ZnGePAs (R3m) by LDA → atomic volume 20.6 Å³ per atom
In<sub>3</sub>BP<sub>4</sub> (P-4m2) by PBEsol → atomic volume 21.4 Å³ per atom
ordered Mg<sub>0.8</sub>Hg<sub>0.2</sub>O (I4/m) by LAK → atomic volume 10.7 Å³ per atom
W2Mo2S7Se (P3m1) by rVV10 → atomic volume 18.9 Å³ per atom